Q: What does PBEsol on HSE06 geometries give for a vacancy of O in ZrSiO4 (space group I41/amd) (charge +1, spin 1/2, about Cs symmetry, nucleus: Zr with 7 O at 2.08 to 2.23 Å, 3.13 Å from the atom with the most spin) (remark: this charge is never the stable one)?
A: The quadrupole coupling eQVzz/h of ⁹¹Zr is -39.5 MHz and the net spin on the atom (in its Voronoi cell) is 0.056 electrons.

Task: estimate the r2SCAN result for germanium impurity atoms dissolved in TaN (space group P-62m) (Δμi ≤ 0 and vacancy E_f ≥ 0 as the only bounds on the rich limits, no limits from other compounds) (remark: not checked against measurements; may not be converged with the cell's size; this route is in doubt).
Answer: equilibrium activation energy of diffusion as an interstitial, from its most stable site (Ta-rich) 7.85 eV and equilibrium activation energy of diffusion as an interstitial, from its most stable site (N-rich) 10.55 eV